* Cs₂SbTl (P2₁/m): r²SCAN heat of formation -0.48 eV atom⁻¹